{"compound": "clean molybdenum (110) surface", "system": "reaction [C4H7O]* + Ru(EtCp)2 → EtCp* + [C4H7O]Ru(EtCp)* (Ru(EtCp)2 = bis(ethylcyclopentadienyl)ruthenium) at a full inhibitor layer of butanal (bound by butanal → C4H7O* + ½ H2; 5.9 per nm²), 1.54 nm² cell, gas at 10 Pa", "method": "transition-state theory on rev-vdW-DF2//r2SCAN+rVV10", "remark": "not checked against measurements; from a constrained structure, not a true saddle; the final products' energy is unknown; with estimated vibrations", "common logarithm of the net per-site reaction rate in s⁻¹ at 150 °C, competition from other reactions ignored": -96.6, "common logarithm of the net per-site reaction rate in s⁻¹ at 250 °C, competition from other reactions ignored": -78.4, "common logarithm of the net per-site reaction rate in s⁻¹ at 350 °C, competition from other reactions ignored": -66.0}
{"compound": "gas-phase ion-pair formation e⁻ + ZrCl3(NMe2) → ZrCl3⁻ + NMe2⁺ + e⁻", "method": "B2GP-PLYP-D3(BJ)//ωB97X-D3(BJ)", "remark": "not checked against measurements; a ground state's spin is unsure; spin-contaminated; the ion is taken intact, though it has a lower isomer", "reaction threshold energy from thermochemistry at 0 K [eV]": 11.51}
{"compound": "Ru(0001), with a quarter layer of O in hcp hollows (2×2)", "system": "N atom (bonded to C and N, and to Ru of the surface) of intact adsorbed 1,2,4-triazole, coverage 0.99 per nm²", "method": "r2SCAN ΔSCF on r2SCAN+rVV10 geometries", "remark": "its lab check passed, but had no case like this", "Fermi-referenced N 1s XPS binding energy calibrated to a single measured peak [eV]": 400.08}
{"compound": "reaction SiH3N(CH3)2(g) + SiHCl3(g) → CH3N(CH3)SiH2SiCl3(g) + H2(g)", "method": "PBE0-D3(BJ)//ωB97X-D3(BJ)", "remark": "not checked against measurements", "enthalpy of the singlet transition state relative to the separated reactants at 298 K [kJ mol⁻¹]": 183.1}
{"compound": "glassy Ga2O3", "system": "O atom (bonded to 3 Ga; 3.62 Å from the defect) (the lower in coupling of 2 such) at interstitial H (charge -1; as a hydroxyl; nearest metals Ga at 2.4 Å, Ga at 2.7 Å, Ga at 2.8 Å, Ga at 2.9 Å and Ga at 3.1 Å)", "method": "r²SCAN", "remark": "such values missed their lab check; a learned potential made the glass; metals trap two of the electrons, and in HSE06 such forms are almost never as stable as charge +1", "¹⁷O quadrupole coupling C_Q (eQV_zz/h) [MHz]": 3.94, "asymmetry ηQ of the quadrupole coupling tensor": 0.62}
{"compound": "glassy In2O3", "system": "In atom (bonded to 4 O; 3.83 Å from the defect) at interstitial H (charge -1; as H on metal; nearest metals In at 1.8 Å, In at 2.0 Å, In at 2.5 Å, In at 3.3 Å and In at 3.7 Å)", "method": "HSE06 on r2SCAN geometries", "remark": "such values missed their lab check, which had only other elements; a learned potential made the glass; usually not the lowest form at this charge", "¹¹⁵In C_Q [MHz]": -293}
{"compound": "alpha-quartz SiO2", "space_group": "P3_221, No. 154", "system": "C-for-O substitution complexed with a C-for-Si substitution, charge +1, spin 1/2, about C1 symmetry, nucleus: Si with 3 O at 1.60 to 1.62 Å and 1 C at 1.93 Å, 1.93 Å from the atom with the most spin", "method": "HSE06", "integrated spin magnetization in the atom's Voronoi volume [electrons]": 0.006, "Ns↑ − Ns↓ in the atom's PAW sphere [electrons]": -0.005, "PAW-sphere p spin population of the atom [electrons]": -0.006, "d-projected spin magnetization within the atom's PAW sphere [electrons]": 0.004}
{"compound": "Ge", "system": "Ge vacancy complexed with a H interstitial defect, net spin 0 μB at charge -1 and 1 μB at charge -2", "method": "DD-r2SCAN", "remark": "the spin is unsure; depends on the cell's size", "(1-/2-) CTL above the VBM [eV]": 0.36, "(1-/2-) CTL below the CBM [eV]": 0.34}
{"compound": "gas-phase dissociation ZnCl(hfac) → Zn(hfac) + Cl", "system": "hfac: hexafluoroacetylacetonato", "method": "r2SCAN-D4//ωB97X-D3(BJ)", "remark": "not checked against measurements", "0 K bond dissociation energy [eV]": 4.41}
{"compound": "gas-phase reaction Al(C2H5)2(EtCp) → Al(C2H5)2(CH3) + cyclo[C(CH2)CHCHCHCH]", "method": "ωB97M(2)//PBE0-D3(BJ)", "remark": "not checked against measurements", "298 K enthalpy of reaction [kJ mol⁻¹]": 159.9}
{"compound": "amorphous InGaZnO4 (cooled at 270 K/ps)", "system": "O atom (neighbours Ga at 1.84 Å (which has 4 O), Zn at 1.96 Å (4 O), In at 2.15 Å (4 O); 2.68 Å from the defect) at an O vacancy (charge +1; the missing O was bonded to 2 In and 1 Ga; nearest metals In at 1.1 Å, In at 2.4 Å, Ga at 2.9 Å, Ga at 3.3 Å and Zn at 3.7 Å)", "method": "LAK on r2SCAN geometries", "remark": "not checked against measurements; a learned potential made the glass; the structure isn't a minimum in HSE06; this form is never the stable one in HSE06", "A_iso(¹⁷O) [MHz]": -79.0, "¹⁷O hyperfine principal value (smallest in magnitude) [MHz]": -67.0, "intermediate-magnitude ¹⁷O A-tensor principal component [MHz]": -67.0, "principal ¹⁷O hyperfine coupling constant of largest magnitude [MHz]": -104}
{"compound": "gaseous ZrF3I", "method": "ωB97X-D3(BJ)", "magnitude of the dipole moment [D]": 0.18}
{"compound": "isolated neutral Ba–W atom pair", "system": "lowest electronic state found, spin-unrestricted", "method": "scalar-relativistic r2SCAN", "expectation value of the total spin-squared operator S² at r = 0.4 Å": 0.00, "expectation value of the total spin-squared operator S² at r = 0.45 Å": 0.00, "expectation value of the total spin-squared operator S² at r = 0.5 Å": 0.00, "expectation value of the total spin-squared operator S² at r = 0.6 Å": 0.00, "expectation value of the total spin-squared operator S² at r = 0.7 Å": 3.01, "expectation value of the total spin-squared operator S² at r = 0.8 Å": 0.00}
{"compound": "Ge dangling bond (backed by three Ge) with added H near the interface of GeO2 on Ge(001) (model 2)", "system": "0.0 Å into the Ge from interface 2", "method": "r²SCAN", "remark": "one site in one model; a lower structure may be missing; not checked against measurements", "hydrogen binding energy (positive when bound, relative to the free atom) for a charge-conserving reaction at q = 0 [eV]": 3.02, "H binding energy with respect to the isolated atom, Fermi energy at the valence-band edge of Ge (positive if binding is favourable) [eV]": 2.86, "binding energy Eb with respect to a free H atom (EF at Ge mid-gap, Eb > 0 if bound) [eV]": 2.73, "binding energy relative to an isolated H atom with the Fermi level at the Ge conduction band minimum (positive = bound) [eV]": 2.60}
{"compound": "SiFI3* ⟶ SiFI2* + I* at the Ni-terminated (100) facet of δ-phase Ni2Si (lattice constants b < a < c)", "method": "rev-vdW-DF2", "remark": "this method missed its lab check", "energy barrier for the surface reaction from the adsorbed initial state [eV]": 0.12, "apparent activation energy relative to the gas-phase reactant [eV]": -1.67}
{"compound": "gaseous Nb(O)Me2", "system": "name: dimethyloxoniobium", "method": "PBE0-D3(BJ)//ωB97X-D3(BJ)", "remark": "not checked against measurements; a ground state's spin is unsure", "adiabatic electron affinity (AEA) [eV]": 0.99, "VDE of the anion [eV]": 1.51}